Computed values

## substitutional Cl on the Al site at the metastable variant of the Σ5 (310)[001] symmetric tilt grain boundary in θ-CuAl2, solute on the Al site 0.6 Å away from the interface plane, boundary area of 0.91 nm² per solute atom
r2SCAN results
remark: not checked against measurements; a lower structure may exist; the solute relaxes over 1 Å off that site
energy of the segregated solute minus that of the solute on a substitutional site in bulk CuAl2: -1.05 eV

## W_Al at the coincidence-site-lattice interface between Al-terminated θ-CuAl2(001) and Ta-terminated WC-type TaN(0001), 1 solute per 1.08 nm², 3:15 surface unit cell match, twist angle 15°, TaN strain 0.1% and -3.7%
r2SCAN results
remark: not checked against measurements; an idealized interface, with no sites tried inside the TaN
solute binding energy at the most stable site relative to a substitutional site in bulk CuAl2, negative if bound: -0.88 eV